Calculated properties

According to r²SCAN+rVV10, the etch step (*Si)2SiF2 + H(g) → (*Si)SiHF2 + *Si• (H• breaking the Si-Si back bond; once the site has reacted with 1 F2) on Si(111) with one F on each top Si atom (surface area of 1.15 nm² per cell) (remark: this method missed its lab check on barriers; an adsorbed atom starts beneath the surface; no saddle was found; semilocal DFT tends to lower or remove radicals' barriers) has an activation barrier (from the start of the path) of 0.00 eV. According to HSE06-D3(BJ)//r²SCAN+rVV10 with a CCSD(T) cluster correction, the etch step (*NH)2(*O)SiF + HF(g) → (*NH)2SiF2 + *OH (HF breaking the Si-O back bond; NH in place of two of the site's O neighbours) on (101)-oriented α-cristobalite SiO2 with 4.9 single surface silanol groups per square nanometer (simulation cell of 1.63 nm²) (remark: r2SCAN+rVV10 missed its lab check on barriers) has an activation barrier (from the adsorbed state) of 1.94 eV, a transition-state energy (relative to the separated reactants) of 1.33 eV and a reverse barrier of 1.35 eV.